First-principles data

PET-MAD (a learned potential) run on O/Pt(1 ML)/Os/Ti(0001) (ε = +4%) finished: O adsorption energy at 1/4 ML = -2.60 eV, O adsorption energy from 1/4 to 1/2 ML = -1.95 eV, O adsorption energy from 1/2 to 1 ML = -0.817 eV, upright O vibration at 1/4 ML = 337 cm⁻¹
the mean of r²SCAN and BEEF-vdW run on O on Ir(111) under -2% strain finished: O adsorption energy at 1/4 ML = -1.48 eV, O adsorption energy from 1/4 to 1/2 ML = -1.17 eV, O adsorption energy from 1/2 to 1 ML = 0.0154 eV, change in work function at 1/4 ML = 0.30 eV, upright O vibration at 1/4 ML = 507 cm⁻¹, energy of swapping the top two layers under oxygen = 0.00 eV/atom
BEEF-vdW (Quantum ESPRESSO, free layers: 2, k points: 12, layers: 4) run on oxygen on a monolayer of Ir on Pt on Ir(111) at -1.8% strain finished: O adsorption energy at 1/4 ML = -1.81 eV, O adsorption energy from 1/4 to 1/2 ML = -1.28 eV, O adsorption energy from 1/2 to 1 ML = -0.0186 eV, change in work function at 1/4 ML = 0.25 eV, upright O vibration at 1/4 ML = 516 cm⁻¹
the mean of r²SCAN and BEEF-vdW run on oxygen on Ag(111) at -4.5% strain finished: O adsorption energy at 1/4 ML = -0.148 eV, change in work function at 1/4 ML = 1.72 eV, energy of swapping the top two layers under oxygen = 0.00 eV/atom